Calculated properties

| compound | space group | case | theory | r_min(Ge–S), charge state q = +4 [Å] | off-centre displacement of the Ge atom at charge +4 [Å] | r_min(Ge–S), charge state q = +2 [Å] | off-centre displacement of the Ge atom at charge +2 [Å] | r_min(Ge–S), charge state q = 0 [Å] | off-centre displacement of the Ge atom at charge 0 [Å] |
|---|---|---|---|---|---|---|---|---|---|
| stibnite Sb2S3 | Pnma | Ge on S's site, on the 4c site with 3 Sb neighbours at a mean 2.75 Å | DD-RSH-CAM | 2.36 | 1.76 | 2.28 | 1.92 | 2.41 | 0.62 |